First-principles data

We ran r²SCAN+rVV10 on TlCuOsCl₆ in C2 and found that its field gradient Vzz (Os) is -28.1 ×10²¹ V/m², its field gradient's asymmetry (Os) is 0.01, its quadrupole coupling size (Os) is 584 MHz and its highest NQR line (Os) is 292 MHz. When non-crystalline Sb₃₂Se₆₈ (at.%) is calculated with r²SCAN with HSE06's shift, the calculated Tauc gap is 1.492 eV and the refractive index at 1550 nm is 3.025.